DFT results

Crystal  Symmetry  System  Functional  Result
Mg$_3$Cd$_3$Se$_5$Te  P3m1, no. 156  -1.6% [0001] uniaxial strain  vdW-DF2  elastic strain energy 1.361 meV per atom; longitudinal stress in uniaxial tension (+) or compression (−) -0.844 GPa
scandium monogermanide  Cmcm, no. 63  applied [001]–[100] shear of +4.5%  PET-OMAD-S (machine-learned potential)  elastic strain energy 11.94 meV per atom; shear stress σ$_s$ 4.604 GPa